{"formula": "second intermediate in the aqueous oxidation of the Ge-Ge bond of GeF3-GeH3 (a cluster model of germanium) by HO2⁻", "case": "3 further explicit waters, etchant at 1 mol/L, multistep oxidation; at this point: adduct", "xc": "B3LYP-D4/C-PCM", "Ge–Ge distance to the leaving group [angstrom]": 2.461}